{"compound": "SrCdF4", "space_group": "R-3m", "method": "PBEsol", "lowest ω_opt(Γ) (< 0 if imaginary) [cm-1]": 83.72, "average ε_∞": 2.557, "static refractive index n(0) averaged over directions": 1.599, "signed birefringence (n_ε − n_ω)": -0.012}
{"compound": "Mg3Ni3As4", "space_group": "P-43m", "method": "PBEsol", "lowest ω_opt(Γ) (< 0 if imaginary) [cm-1]": 73.86}
{"compound": "Sb2S3", "system": "two-dimensional crystal", "method": "PET-OMat-S (machine-learned potential)", "lowest ω_opt(Γ) (< 0 if imaginary) [cm-1]": 46.17}
{"compound": "Mg2Pb", "space_group": "Fm-3m", "method": "PET-OMat-S (machine-learned potential)", "lowest ω_opt(Γ) (< 0 if imaginary) [cm-1]": 160.2}